rMS-RPBEl gives KSr₂AsO (P4/mmm, no. 123) an enthalpy of formation of -1.37 eV/atom.
PET-OMAD-S (machine-learned potential) predicts that NaTlAu2Te2 (P-3m1) has a B0 of 37 GPa.
SevenNet-l3i5 (machine-learned potential) predicts that AuCuGa₂Se₄ (I4̄, no. 82) has a shear modulus (VRH average) of 16.55 GPa, a Hill Young's modulus EH of 45.26 GPa, an elastic constant C11 of 72.60 GPa, an elastic constant C12 of 49.58 GPa, an elastic constant C13 of 49.01 GPa and an elastic constant C33 of 70.63 GPa.
HSE06 gives Mg₂Zn₂S₃Te (Cmmm, no. 65) a B0 of 76 GPa.
r2SCAN predicts that BaLa₂ZnSe₅ (I4/mcm, no. 140) has an enthalpy of formation of -2.03 eV/atom.
PBEsol predicts that Sc2YN3 (P-3m1) has a B0 of 195 GPa.
PET-OMat-S (machine-learned potential) predicts that AuFe2Zn (P4/mmm) has an elastic constant C44 of 77.48 GPa, a VRH Poisson's ratio of 0.334, a polycrystalline longitudinal elastic wave velocity vl of 4.222 km s⁻¹, a shear sound speed (polycrystalline) of 2.110 km s⁻¹ and a Debye characteristic temperature from elastic data of 293.1 K.
PBEsol gives TiVGe (I4/mmm) (+1% uniaxial strain along [100]) a volume per atom of 14.7 Å3/atom.
r2SCAN predicts that In₂Ga₂P₃As (Cmm2, no. 35) has a shear modulus (VRH average) of 41.63 GPa, a Hill Young's modulus EH of 105.1 GPa, a VRH Poisson's ratio of 0.263, an empirically estimated Vickers hardness of 6.286 GPa and a polycrystalline longitudinal elastic wave velocity vl of 5.221 km s⁻¹.
HSE06 predicts that Na₂MgPbSe₄ (I4̄, no. 82) (1 GPa) has a lowest zone-center optical phonon frequency (negative if imaginary) of 53.74 1/cm.
OFR2 predicts that Lu₂AuO₂ (I4/mmm, no. 139) has an enthalpy of formation of -2.66 eV/atom.
LDA predicts that Mg2ZrN2 (P-3m1) has an enthalpy of formation of -1.50 eV/atom.
r2SCAN predicts that Pt₂CuAl₃ (P3̄m1, no. 164) has a ρλ along the c-axis of 22.74 10⁻¹⁶ Ω m².
HSE06+D3 predicts that Li₂TeIBr₅ (Cm, no. 8) has a theoretical energy band gap of 2.80 eV.
HSE06 gives Cs₂BaMnBr₆ (P3̄m1, no. 164) a highest spin magnetic moment among all atomic sites of 4.680 Bohr magnetons.
HSE06 predicts that NaBaAgHfSe₄ (I4̄, no. 82) has a volume per atom of 29.5 Å3/atom.